First-principles data

| Formula | Symmetry | System | Method | Remark | Result |
|---|---|---|---|---|---|
| NiFe$_{2}$Se$_{4}$ | No. 12 | (1 1 0) surface, 9.9 Å thick layer | DFT (PBEsol) | - | specific surface energy 0.48 J m⁻² |
| Ti$_{2}$MoAl | No. 123 | (1 1 0) surface, 11.4 Å thick layer | HSE06 hybrid DFT | doubtful: it includes the strain energy of another functional's geometry | specific surface energy 2.38 J m⁻² |
| BaSrTe2 | R-3m | neutral Ba interstitial, 28-atom cell, from the pure elements | WC | doubtful: it includes the strain energy of another functional's geometry | defect formation energy 2.71 eV |
| TiAu$_{4}$Zn$_{3}$ | No. 123 | neutral vacancy on the titanium sublattice (V$_{Ti}$), supercell size: 32 atoms | HSEsol | - | density of states within about 0.4 eV of the Fermi energy 0.383 states/eV per atom |
| Ta3Cu2 | I4/mmm | - | DFT-LDA | - | density of states within about 0.4 eV of the Fermi energy 0.563 states/eV per atom |
| Y$_{2}$FeCo$_{3}$Si$_{4}$ | No. 115 | rhodium substitutional on cobalt (Rh$_{Co}$) (site 2 of 3), on 1 of 12 sublattice sites | HSE06 hybrid DFT | - | density of states within about 0.4 eV of the Fermi energy 0.268 states/eV per atom |
| CdZn$_{2}$S$_{2}$Se | No. 8 | neutral native selenium interstitial (Se$_{i}$), supercell size: 36 atoms | HISS | - | computed maximum bandgap in the neighbourhood of the Fermi energy 2.415 eV; computed energy gap between occupied and unoccupied states 2.415 eV |
| Ti2Sn2SSe7 | P3m1 | neutral Se interstitial, 36-atom cell, from the pure elements | HSE06+D3(BJ) | doubtful: it includes the strain energy of another functional's geometry | defect formation energy 1.49 eV |
| Zr$_{5}$C$_{2}$N$_{3}$ | No. 139 | (1 1 0) surface, 9.2 Å thick layer | r²SCAN+rVV10 | - | E$_{vac}$ − E$_{F}$ 2.63 eV |
| BaSr3Sb2O | I4mm | - | HISS | - | computed energy gap 1.60 eV |
| HfPtS$_{3}$Se | No. 6 | 2D slab, 2-layer stack | MS-PBEl | - | computed direct band gap 1.260 eV |
| ScRuPtSn | No. 119 | neutral scandium-on-tin antisite defect (Sc$_{Sn}$), 32 atoms per supercell, pure elements as reference | rev-vdW-DF2 | doubtful: it includes the strain energy of another functional's geometry | defect formation energy -1.38 eV |
| CaAuGa | - | film with its surfaces parallel to the (100) planes, thickness: approx. 8 Å, indexing: ordered cell | rev-vdW-DF2 | - | density of states within about 0.2 eV of the Fermi energy 0.679 states/eV per atom |
| N$_{2}$S$_{3}$Cl$_{2}$ | No. 4 | 2D slab, 2-layer stack | r²SCAN+D3(BJ) | - | m$_{h}$* (harmonic average over directions) 1.943 m0 |
| Ru$_{2}$NiB$_{2}$ | No. 127 | neutral hydrogen in an interstitial position (H$_{i}$), supercell size: 40 atoms | r2SCAN meta-GGA | - | density of states within about 0.4 eV of the Fermi energy 0.609 states/eV per atom |
| Mg2RuIn | P63/mmc | (0001) surface, 4.2 Å film | rMS-RPBEl | - | specific surface energy 0.99 J m⁻² |